First-principles data

Within r²SCAN, VNiGa2 in P4/mmm is found to have a ħω_p (intraband, unscreened) of 2.96 eV, a lowest plasmon energy ħω_pl of 17.20 eV, an opaque-surface solar absorptance α$_{sol}$ of 47 %, a daylight transmittance of a 10 nm film of 21 %, a bandwidth of hyperbolic dispersion of 0.00 eV and an average interband contribution to Im(ε) in the 800–2500 nm range of 31. L21 YPd$_{2}$In was studied in r²SCAN, where its ħω_p (intraband, unscreened) equals 5.91 eV, its lowest plasmon energy ħω_pl equals 12.04 eV, its plasmonic quality factor −ε$_{1}$/ε$_{2}$ at 633 nm equals 1.5, its opaque-surface solar absorptance α$_{sol}$ equals 33 %, its daylight transmittance of a 10 nm film equals 62 % and its average interband contribution to Im(ε) in the 800–2500 nm range equals 32. tetragonal FePt in #141 was studied in r²SCAN, where its ħω_p (intraband, unscreened) equals 5.83 eV, its minimum unscreened plasma energy over polarizations equals 5.72 eV, its opaque-surface solar absorptance α$_{sol}$ equals 37 %, its daylight transmittance of a 10 nm film equals 20 %, its bandwidth of hyperbolic dispersion equals 0.00 eV and its average interband contribution to Im(ε) in the 800–2500 nm range equals 37. Within r²SCAN, tetragonal NbV$_{2}$Rh$_{3}$ in #123 is found to have a ħω_p (intraband, unscreened) of 5.31 eV, a minimum unscreened plasma energy over polarizations of 3.82 eV, a lowest plasmon energy ħω_pl of 10.28 eV, a plasmonic quality factor −ε$_{1}$/ε$_{2}$ at 633 nm of 0.01, an opaque-surface solar absorptance α$_{sol}$ of 34 % and a daylight transmittance of a 10 nm film of 11 %. Sr5Mg4Ag in P4/mmm was studied in r²SCAN, where its ħω_p (intraband, unscreened) equals 4.27 eV, its minimum unscreened plasma energy over polarizations equals 4.04 eV, its lowest plasmon energy ħω_pl equals 8.57 eV, its plasmonic quality factor −ε$_{1}$/ε$_{2}$ at 633 nm equals 0.17, its opaque-surface solar absorptance α$_{sol}$ equals 35 % and its daylight transmittance of a 10 nm film equals 36 %. Within r²SCAN, orthorhombic CoNiPt$_{2}$ in #47 is found to have a ħω_p (intraband, unscreened) of 6.53 eV, a minimum unscreened plasma energy over polarizations of 5.68 eV, a lowest plasmon energy ħω_pl of 22.73 eV, a plasmonic quality factor −ε$_{1}$/ε$_{2}$ at 633 nm of 0.41, an opaque-surface solar absorptance α$_{sol}$ of 29 % and a daylight transmittance of a 10 nm film of 16 %. orthorhombic TiPt in #63 was studied in r²SCAN, where its ħω_p (intraband, unscreened) equals 3.07 eV, its minimum unscreened plasma energy over polarizations equals 1.76 eV, its lowest plasmon energy ħω_pl equals 11.16 eV, its opaque-surface solar absorptance α$_{sol}$ equals 43 %, its daylight transmittance of a 10 nm film equals 22 % and its bandwidth of hyperbolic dispersion equals 0.00 eV. cubic CaAcZn$_{2}$ in #225 was studied in r²SCAN, where its ħω_p (intraband, unscreened) equals 4.69 eV, its lowest plasmon energy ħω_pl equals 11.34 eV, its plasmonic quality factor −ε$_{1}$/ε$_{2}$ at 633 nm equals 0.16, its opaque-surface solar absorptance α$_{sol}$ equals 36 %, its daylight transmittance of a 10 nm film equals 21 % and its average interband contribution to Im(ε) in the 800–2500 nm range equals 30.